Calculated properties

Crystal	System	Theory	Remark	Result
polar orthorhombic (Pca21) ZrO2 with Sr on 3.12% of the cation sites and Nb on 6.25% of the cation sites	stress-free, one quasi-random Zr29Nb2SrO64 cell, lowest unconstrained path found for polarization reversal in 32 formula units	LDA	not checked against measurements	energy barrier for polarization reversal 26.6 meV per formula unit
wurtzite ZnO doped with Al (4.17% of cation sites), charge-compensated by cation vacancies (2.08% of cation sites)	stress-free, single Zn45Al2O48 special quasirandom structure, collective polarization reversal through the hexagonal-BN-like intermediate	r2SCAN	not checked against measurements	energy barrier for polarization reversal 105.0 meV per formula unit; total energy change on polarization reversal with the dopant configuration frozen 0.2 meV per formula unit
wurtzite AlN co-doped with In (16.7% of cation sites) and Y (16.7% of cation sites)	σ = 0, Al32In8Y8N48 SQS (one configuration), lowest path found for P reversal of 48 f.u., no constraint on the path	HSE06 on r2SCAN+rVV10 geometries	not checked against measurements	energy barrier for polarization reversal 59.2 meV per formula unit
wurtzite-structure GaN with 33.3% of its cation sites occupied by Gd	(0001) film, equibiaxial strain -1%, one SQS realization (Ga32Gd16N48), lowest unconstrained path found for polarization switching in 48 f.u.	PBEsol	not checked against measurements; may be too low	energy barrier for polarization reversal 47.5 meV per formula unit
ZrO2 in the polar orthorhombic (Pca2₁) phase with anion-site N (3.12%) and compensating vacancies on 1.56% of the O sites	(111) film at -2% biaxial strain, Zr32O61N2 cell, lowest unconstrained path found for polarization reversal in 32 formula units	LDA	not checked against measurements	energy barrier for polarization reversal 20.3 meV per formula unit
polar orthorhombic (Pca21) Hf0.5Zr0.5O2 with Sr on 3.12% of the cation sites and compensating vacancies on 1.56% of the O sites	(111) film at +1% biaxial strain, one quasi-random Zr16Hf15SrO63 cell, uniform polarization reversal with oxygen crossing the cation planes, through Pbcm	r2SCAN+rVV10	not checked against measurements	energy barrier for polarization reversal 151.5 meV per formula unit; total energy change on polarization reversal with the dopant configuration frozen 0.8 meV per formula unit; P_sp (half the switching charge along c) 66.7 μC/cm2; out-of-plane spontaneous polarization 38.4 μC/cm2
polar orthorhombic (Pca21) ZrO2 with La on 6.25% of the cation sites and Nb on 6.25% of the cation sites	(001) film at -2% biaxial strain, one quasi-random Zr28La2Nb2O64 cell, uniform polarization reversal through the tetragonal structure	PBEsol	not checked against measurements	energy barrier for polarization reversal 23.8 meV per formula unit; total energy change on polarization reversal with the dopant configuration frozen -6.7 meV per formula unit; P_sp (half the switching charge along c) 57.4 μC/cm2
polar orthorhombic (Pca21) Hf0.5Zr0.5O2 with Se on 3.12% of the anion sites	no applied stress, one quasirandom Hf16Zr16O62Se2 supercell, single-domain homogeneous reversal, Pbcm-mediated, O crossing from one side of the cation planes to the other	r2SCAN	not checked against measurements	energy barrier for polarization reversal 99.5 meV per formula unit; total energy change on polarization reversal with the dopant configuration frozen -1.3 meV per formula unit; P_sp (half the switching charge along c) 58.1 μC/cm2
wurtzite Zn0.67Mg0.33O with Si on 4.17% of the cation sites and compensating vacancies on 4.17% of the cation sites	stress-free, one quasi-random Zn28Mg16Si2O48 cell, lowest unconstrained path found for polarization reversal in 48 formula units	PBEsol	not checked against measurements	energy barrier for polarization reversal 19.0 meV per formula unit
Y- and H-doped o-HfO2 (Pca2₁), Y on 6.25% of cation sites and H on 3.12% of anion sites	no applied stress, one quasirandom Hf30Y2O62H2 supercell, single-domain homogeneous reversal, Pbcm-mediated, O crossing from one side of the cation planes to the other	HSE06 on r2SCAN+rVV10 geometries	not checked against measurements	energy barrier for polarization reversal 188.5 meV per formula unit
wurtzite AlN:O with 6.25% anion-site substitution and 2.08% of cation sites vacant for charge compensation	(0001) film at +1% biaxial strain, Al47N45O3 cell, uniform polarization reversal through the layered hexagonal structure	LDA	not checked against measurements	energy barrier for polarization reversal 298.0 meV per formula unit; total energy change on polarization reversal with the dopant configuration frozen 0.0 meV per formula unit
wurtzite AlN with Ca on 16.7% of the cation sites and Hf on 16.7% of the cation sites	(0001) film at -2% biaxial strain, one quasi-random Al32Ca8Hf8N48 cell, uniform polarization reversal through the layered hexagonal structure	LDA	not checked against measurements	energy barrier for polarization reversal 398.3 meV per formula unit; total energy change on polarization reversal with the dopant configuration frozen -15.3 meV per formula unit; P_sp (half the switching charge along c) 124.7 μC/cm2
Pca2₁ Hf0.5Zr0.5O2 with Y on 6.25% and Ta on 6.25% of the cation sites	(001) film, equibiaxial strain -2%, one SQS realization (Hf14Zr14Y2Ta2O64), lowest unconstrained path found for polarization switching in 32 f.u.	HSE06 on r2SCAN+rVV10 geometries	not checked against measurements; the path passes a structure below both polar states	energy barrier for polarization reversal 35.8 meV per formula unit
wurtzite AlN co-doped with Zn (8.33% of cation sites) and Ge (8.33% of cation sites)	σ = 0, Al40Zn4Ge4N48 SQS (one configuration), lowest path found for P reversal of 48 f.u., no constraint on the path	PBEsol	not checked against measurements	energy barrier for polarization reversal 90.2 meV per formula unit
polar orthorhombic (Pca21) Hf0.5Zr0.5O2 with Sc on 12.5% of the cation sites and compensating vacancies on 3.12% of the O sites	(001) film at -2% biaxial strain, one quasi-random Hf14Zr14Sc4O62 cell, uniform polarization reversal with oxygen crossing the cation planes, through Pbcm	HSE06 on r2SCAN+rVV10 geometries	not checked against measurements; the polar phase is strongly distorted	energy barrier for polarization reversal 185.7 meV per formula unit
wurtzite GaN co-doped with Ca (16.7% of cation sites) and Si (16.7% of cation sites)	(0001) film, equibiaxial strain -2%, one SQS realization (Ga32Ca8Si8N48), lowest unconstrained path found for polarization switching in 48 f.u.	PBEsol	not checked against measurements	energy barrier for polarization reversal 80.9 meV per formula unit
ferroelectric orthorhombic (Pca2_1) ZrO2 with 3.12% uncompensated oxygen vacancies (per O site)	film normal (111), +2% biaxial strain, Zr32O62 supercell, collective polarization reversal through the tetragonal phase	LDA	not checked against measurements	energy barrier for polarization reversal 33.0 meV per formula unit; total energy change on polarization reversal with the dopant configuration frozen 2.6 meV per formula unit; P_sp (half the switching charge along c) 53.6 μC/cm2
wurtzite AlN co-doped with Ca (8.33% of cation sites) and Zr (8.33% of cation sites)	(0001)-oriented film at -2% epitaxial strain, biaxial, one Al40Ca4Zr4N48 special quasirandom structure, uniform switching through the hexagonal layered (h-BN-type) phase	HSE06 on r2SCAN+rVV10 geometries	not checked against measurements	energy barrier for polarization reversal 500.2 meV per formula unit
ferroelectric orthorhombic (Pca2_1) HfO2 with 3.12% uncompensated oxygen vacancies (per O site)	biaxially strained (+2%) (111) film, Hf32O62 cell, single-domain reversal with the polar and non-polar spacer layers swapping roles	LDA	not checked against measurements; another path to the same state is lower	energy barrier for polarization reversal 115.8 meV per formula unit
Pca2₁ Hf0.5Zr0.5O2 with Mg on 3.12% and Ta on 6.25% of the cation sites	σ = 0, Zr15Hf14Ta2MgO64 SQS (one configuration), lowest path found for P reversal of 32 f.u., no constraint on the path	HSE06 on r2SCAN+rVV10 geometries	not checked against measurements	energy barrier for polarization reversal 60.9 meV per formula unit
polar orthorhombic (Pca21) HfO2 with Sc on 12.5% of the cation sites and compensating vacancies on 3.12% of the O sites	(111) film at -2% biaxial strain, one quasi-random Hf28Sc4O62 cell, uniform polarization reversal with oxygen crossing the cation planes, through Pbcm	PBEsol	not checked against measurements; includes an atom's hop to another site	energy barrier for polarization reversal 160.3 meV per formula unit; total energy change on polarization reversal with the dopant configuration frozen 6.6 meV per formula unit; P_sp (half the switching charge along c) 71.9 μC/cm2
wurtzite GaN co-doped with Mg (8.33% of cation sites) and Si (8.33% of cation sites)	(0001)-oriented film at 0% epitaxial strain, biaxial, one Ga40Mg4Si4N48 special quasirandom structure, uniform switching through the hexagonal layered (h-BN-type) phase	r2SCAN	not checked against measurements	energy barrier for polarization reversal 538.9 meV per formula unit; total energy change on polarization reversal with the dopant configuration frozen 2.2 meV per formula unit; P_sp (half the switching charge along c) 134.3 μC/cm2
Pca2₁ Hf0.5Zr0.5O2 with Ca on 6.25% and Ta on 12.5% of the cation sites	no applied stress, one quasirandom Hf13Zr13Ta4Ca2O64 supercell, single-domain homogeneous reversal, Pbcm-mediated, O crossing from one side of the cation planes to the other	r2SCAN	not checked against measurements	energy barrier for polarization reversal 154.9 meV per formula unit; total energy change on polarization reversal with the dopant configuration frozen 3.3 meV per formula unit; P_sp (half the switching charge along c) 69.7 μC/cm2
polar orthorhombic (Pca21) Hf0.25Zr0.75O2 with Ba on 6.25% of the cation sites and compensating vacancies on 3.12% of the O sites	stress-free, one quasi-random Zr23Hf7Ba2O62 cell, lowest unconstrained path found for polarization reversal in 32 formula units	LDA	not checked against measurements	energy barrier for polarization reversal 22.3 meV per formula unit
wurtzite Al0.75Sc0.25N doped with Hf (6.25% of cation sites), charge-compensated by cation vacancies (2.08% of cation sites)	(0001)-oriented film at -3% epitaxial strain, biaxial, one Al32Sc12Hf3N48 special quasirandom structure, uniform switching through the hexagonal layered (h-BN-type) phase	r2SCAN	not checked against measurements	energy barrier for polarization reversal 395.6 meV per formula unit; total energy change on polarization reversal with the dopant configuration frozen 9.8 meV per formula unit; P_sp (half the switching charge along c) 119.8 μC/cm2
wurtzite ZnO with Li on 4.17% of the cation sites and compensating vacancies on 2.08% of the O sites	σ = 0, Zn46Li2O47 SQS (one configuration), lowest path found for P reversal of 48 f.u., no constraint on the path	PBEsol	not checked against measurements	energy barrier for polarization reversal 51.1 meV per formula unit
wurtzite AlN co-doped with Mg (16.7% of cation sites) and Ti (16.7% of cation sites)	(0001) film, equibiaxial strain +3%, one SQS realization (Al32Mg8Ti8N48), lowest unconstrained path found for polarization switching in 48 f.u.	r2SCAN	not checked against measurements	energy barrier for polarization reversal 55.5 meV per formula unit
Hf0.25Zr0.75O2 (polar orthorhombic Pca2₁) doped with Ba on 3.12% of the cation sublattice and charge-balanced by vacancies on 1.56% of O sites	σ = 0, Zr24Hf7BaO63 SQS (one configuration), lowest path found for P reversal of 32 f.u., no constraint on the path	HSE06 on r2SCAN+rVV10 geometries	not checked against measurements	energy barrier for polarization reversal 60.4 meV per formula unit
Pca2₁ HfO2 with Mg on 6.25% and Ta on 12.5% of the cation sites	no applied stress, one quasirandom Hf26Ta4Mg2O64 supercell, single-domain homogeneous reversal, Pbcm-mediated, O crossing from one side of the cation planes to the other	HSE06 on r2SCAN+rVV10 geometries	not checked against measurements	energy barrier for polarization reversal 196.8 meV per formula unit
wurtzite AlN co-doped with Sr (25% of cation sites) and Sn (25% of cation sites)	σ = 0, Al24Sr12Sn12N48 SQS (one configuration), lowest path found for P reversal of 48 f.u., no constraint on the path	r2SCAN	not checked against measurements	energy barrier for polarization reversal 39.2 meV per formula unit
ZrO2 (polar orthorhombic Pca2₁) doped with Eu on 6.25% of the cation sublattice and charge-balanced by vacancies on 1.56% of O sites	0 GPa, one Zr30Eu2O63 quasirandom supercell, spatially uniform +P to −P switching, tetragonal pathway	LDA	not checked against measurements	energy barrier for polarization reversal 27.5 meV per formula unit; total energy change on polarization reversal with the dopant configuration frozen 17.0 meV per formula unit; P_sp (half the switching charge along c) 49.2 μC/cm2
wurtzite-structure ZnS with 16.7% of its cation sites occupied by Cd	stress-free, single Zn40Cd8S48 special quasirandom structure, collective polarization reversal through the hexagonal-BN-like intermediate	PBEsol	not checked against measurements	energy barrier for polarization reversal 314.0 meV per formula unit; total energy change on polarization reversal with the dopant configuration frozen 0.1 meV per formula unit; P_sp (half the switching charge along c) 62.4 μC/cm2